compound & space group & theory & remark & electron effective mass m* [m₀] \\
\hline
monoclinic AgCuRbFrTe$_2$ & C2/m, No. 12 & DFT (PBEsol) & - & 0.06 \\
orthorhombic ZnLi$_2$Cl$_2$Br$_2$ & Cmmm, No. 65 & PBEsol+D3(BJ) & - & 0.46 \\
orthorhombic lead antimonate (Pb$_2$Sb$_2$O$_7$) & Imma, No. 74 & r2SCAN+rVV10 & - & 0.74 \\
rhombohedral ScAl$_3$O$_6$ & R$\bar{3}$, No. 148 & mTASK & doubtful & 2.21 \\
cubic MgCaGe & F$\bar{4}$3m, No. 216 & hybrid DFT (HSE06) & - & 0.33 \\
orthorhombic ordered Mg$_{0.25}$Cd$_{0.75}$Se$_{0.25}$S$_{0.75}$ & Amm2, No. 38 & GLLB-SC & - & 0.18 \\
rhombohedral BaP$_2$B$_2$O$_7$ & R$\bar{3}$m, No. 166 & DFT (r2SCAN) & - & 1.09 \\
monoclinic Cu$_2$BaSiSe$_2$Te$_2$ & C2, No. 5 & HSE12s & - & 0.46 \\
monoclinic ordered BaGaAlSe$_{3.5}$S$_{0.5}$ & Cm, No. 8 & DFT-LDA & - & 0.34 \\
monoclinic Fr$_6$H$_2$Br$_3$Cl & Cm, No. 8 & DFT (PBEsol) & - & 0.41 \\
cubic sodium gallium hydride (NaGaH$_4$) & F$\bar{4}$3m, No. 216 & PBEsol+D3(BJ) & doubtful & 0.40 \\
orthorhombic ordered In$_{0.8}$Al$_{0.2}$As$_{0.4}$P$_{0.6}$ & Imm2, No. 44 & AM05 & - & 0.05 \\
triclinic GaInCdTe$_2$S$_2$ & P1, No. 1 & TASK & - & 0.23 \\
trigonal ZnPb$_3$S$_3$Se & P3m1, No. 156 & mTASK & - & 0.69 \\
monoclinic Sr$_2$CN$_2$BrI & Cm, No. 8 & optB86b-vdW & - & 0.41 \\
monoclinic Cu$_3$Ga$_2$LaO$_6$ & C2/m, No. 12 & vdW-DF-cx & - & 0.51 \\
rhombohedral ordered Cd$_{0.8}$Zn$_{0.2}$S$_{0.6}$Te$_{0.4}$ & R3m, No. 160 & TASK & - & 0.18 \\
orthorhombic scandium(III) selenide (Sc$_2$Se$_3$) & Pnma, No. 62 & TASK & - & 0.53 \\
orthorhombic CaB$_2$Se$_4$ & Cccm, No. 66 & DFT (PBEsol) & - & 0.49 \\
hexagonal BeRbP & P$\bar{6}$m2, No. 187 & DFT (r2SCAN) & - & 0.34 \\
orthorhombic strontium orthosilicate (Sr$_2$SiO$_4$) & Fddd, No. 70 & DFT (r2SCAN) & - & 0.43 \\
trigonal GaAsSiSe & P3m1, No. 156 & rev-vdW-DF2 & doubtful & 0.24 \\
rhombohedral ordered Cs$_2$S$_{0.5}$Se$_{0.5}$ & R$\bar{3}$m, No. 166 & DFT (r2SCAN) & - & 0.35 \\
rhombohedral AuSr$_2$P & R3m, No. 160 & DFT (PBEsol) & - & 0.36 \\